diamond(111) that is otherwise H-covered, reaction Br* + H* → HBr(g) (recombinative desorption) at two neighbouring top atoms (C-Br and C-H), 0.88 nm² surface cell by r²SCAN+rVV10 (remark: a structure isn't fully relaxed) → change in the cell's outward dipole (after the step, with any gaseous product gone, from the surface before the step) 0.14 e Å
Ge(110), with one H on each top Ge atom, etch step (*Ge)(*GeH)2GeH → the surface without it + GeH2(g) (GeH2 leaving, with its neighbour's H), 1.36 nm² cell by r²SCAN+rVV10 (remark: for the first to leave a perfect terrace) → change in the cell's outward dipole (after the step, with any gaseous product gone, from the surface before the step) -0.05 e Å
α-cristobalite SiO2(101) at a hydroxyl coverage of 4.9 nm⁻² (one OH per silanol Si), reaction O-WCl5* + H2O → O-WCl4(OH)* + HCl (co-reactant's ligand exchange; following O-H* + WCl6 → O-WCl5* + HCl; the grafted W is bonded to one O of the surface), 1.63 nm² surface cell by r²SCAN+rVV10 → change in the cell's outward dipole (after the step, with any gaseous product gone, from the surface before the step) -0.18 e Å
NH2/H-terminated GaN(10-10) (one NH2 per surface Ga, one H per surface N), etch step *Ga + *NH + HCl(g) + H2O(g) → *Ga-Cl + *NH-H + H2O(g) (HCl splitting its H-Cl bond over Ga and NH, with H2O as the proton's relay), 0.99 nm² supercell by r²SCAN+rVV10 → change in the cell's outward dipole (after the step, with any gaseous product gone, from the surface before the step) -0.31 e Å
Si(100)-(2×1):Cl with one Cl per dimer atom, etch step (*Ge)2(*GeCl)SiCl + Cl2(g) → (*Ge)(*GeCl)SiCl2 + *GeCl (Cl2 breaking the Si-Ge back bond; Ge in place of three of the site's Si neighbours), 1.18 nm² supercell by r²SCAN+rVV10 → change in the cell's outward dipole (after the step, with any gaseous product gone, from the surface before the step) 0.00 e Å
fluorine-passivated Si0.5Ge0.5(100)-2×1 surface with a single F bonded to every dimer atom, etch step (*Ge)(*Si)GeF2 + H(g) → (*Si)GeHF2 + *Ge• (H• breaking the Ge-Ge back bond; once the site has reacted with 1 F2), at a site with one Ge that starts bonded to F at 1.72, F at 1.78, Si at 2.40 and Ge at 2.43 Å, whose 2.43 Å bond breaks, 1.22 nm² cell by r²SCAN+rVV10 (remark: one random arrangement of the alloy) → change in the cell's outward dipole (with the products adsorbed, from the surface before the step) 0.05 e Å
clean AlN(000-1)-(2×2) surface with Al adatoms, reaction AlCl3(g) → AlCl2* + Cl* (dissociative adsorption; AlCl2 goes to the N rest atom and Cl to the Al adatom) at an adatom and the nearest rest atom (bare Al and bare N), 1.00 nm² surface cell by r²SCAN+rVV10 → change in the cell's outward dipole (at the transition state, from the surface before the step) -0.40 e Å, change in the cell's outward dipole (with the products adsorbed, from the surface before the step) -0.86 e Å
H-covered Si(001)-2×1, strained by −3.0% in its plane, neutral N atom on Si's site, 2.22 nm² cell by r²SCAN+rVV10 (remark: includes a rearrangement of the surface) → change in the cell's outward dipole (with N in the top atomic layer, from the slab with N in the ninth atomic layer) 0.38 e Å, change in the cell's outward dipole (with N in the third atomic layer (between the dimer rows), from the slab with N in the ninth atomic layer) 0.00 e Å, change in the cell's outward dipole (with N in the third atomic layer (under a dimer row), from the slab with N in the ninth atomic layer) -0.02 e Å, change in the cell's outward dipole (with N in the fourth atomic layer (between the dimer rows), from the slab with N in the ninth atomic layer) -0.01 e Å, change in the cell's outward dipole (with N in the fourth atomic layer (under a dimer row), from the slab with N in the ninth atomic layer) 0.06 e Å, change in the cell's outward dipole (with N in the sixth atomic layer, from the slab with N in the ninth atomic layer) -0.01 e Å
bare rutile GeO2(110) slab, etch step CF3I(g) → CF3 (on 1 O) + I (on 1 Ge) (CF3I breaking its C-I bond), 1.07 nm² supercell by r²SCAN+rVV10 (remark: sensitive to the slab's thickness) → change in the cell's outward dipole (with the products adsorbed, from the surface before the step) 0.04 e Å
chlorinated alpha-Al2O3(0001), terminal Cl at 5.1 per nm² and bridging OH at 5.1 per nm², reaction O-H* + HfCl4 → O-HfCl3* + HCl (first ligand exchange), 1.37 nm² surface cell by r²SCAN+rVV10 → change in the cell's outward dipole (after the step, with any gaseous product gone, from the surface before the step) 0.09 e Å
GaSb(110) (clean surface), etch step XeF2(g) → 2 F (each on 1 Ga) + Xe (near the surface, with no covalent bond to it) (XeF2 breaking its Xe-F bond), 1.58 nm² supercell by r²SCAN+rVV10 → change in the cell's outward dipole (with the products adsorbed, from the surface before the step) -0.32 e Å
InAs(110) (clean surface), etch step *In + *AsH2 + HBr(g) → *In-Br + AsH3(g) (HBr turning AsH2 into AsH3; once the site has reacted with 2 HBr), 1.57 nm² supercell by r²SCAN+rVV10 (remark: the saddle covers only a later part of the step) → change in the cell's outward dipole (at the transition state, from the surface before the step) 0.24 e Å
adsorbate-free AlAs(001)-c(4×4)β, reaction PH2C(CH3)3(g) → PHC(CH3)3* + H* (dissociative adsorption) at the two atoms of one dimer (bare As and bare As), middle dimer of its block, 1.28 nm² cell by r²SCAN+rVV10 → change in the cell's outward dipole (at the transition state, from the surface before the step) 0.62 e Å, Hirshfeld charge of the reacting P atom (at the transition state) 0.08 e, Hirshfeld charge of the reacting H atom (at the transition state) -0.01 e